Computed values

According to r2SCAN, Ir(i) (q = 0) in In2Ir (#225) (simulation box of 24 atoms) has a maximum host-atom displacement of 0.075 Å.
At the r2SCAN level, Sn(Ti) (site 3 of 3) in Ti3Cr2CN4 (#160) (1/12 substitution) shows an energy of substitution of 6.44 eV.
According to HISS, the SrSbS2I(010) surface (#11) (film thickness 15.7 Å) (remark: doubtful: it includes the strain energy of another functional's geometry) has a surface energy γ of 0.15 J/m².
According to r2SCAN-L, MnV5Si2 (#115) (remark: doubtful: the average over energy may be far from the value at the Fermi level itself, and can even change the other way) has a density of states N(E) averaged over approximately EF ± 0.4 eV of 0.857 states/eV per atom.
At the rev-vdW-DF2 level, V(Zr) (q = 0) (site 2 of 3) in Zr5P2Se4 (#12) (simulation box of 33 atoms) shows a density of states N(E) averaged over approximately EF ± 0.4 eV of 0.390 states/eV per atom.
According to HSE03, the NiGeO3(11-20) surface (#148) (film thickness 4.9 Å) has an ionisation energy of 7.64 eV.
According to r2SCAN+D3(BJ), GaAgMgBa (#160) has a density of states N(E) averaged over approximately EF ± 0.4 eV of 0.584 states/eV per atom.
According to HISS, Ge6Si5C (#6) has a density of states N(E) averaged over approximately EF ± 0.4 eV of 0.015 states/eV per atom.
At the BEEF-vdW level, the Zn2Au4YMg(11-20) surface (#166) (film thickness 6.7 Å) (remark: doubtful: it includes the strain energy of another functional's geometry) shows a surface energy γ of 0.87 J/m².
According to r2SCAN+rVV10, a neutral Zn vacancy (next to 10 Zn) in YNiZn11 (P-1) (26-atom cell, from the pure elements) (remark: doubtful: it includes the strain energy of another functional's geometry) has an energy of formation of 0.96 eV.
According to r2SCAN+D4, V(As) (q = 0) in ordered AlP0.75As0.25 (#25) (simulation box of 32 atoms) has a computed largest energy gap near the Fermi level of 0.580 eV and a computed energy gap between occupied and unoccupied states of 0.275 eV.
At the r2SCAN level, Sr(Ba) (q = 0) in ordered Ba0.75Sr0.25Au (#229) (32-site supercell, all Δμ = 0 relative to the elemental phases) shows an energy of formation of 0.03 eV.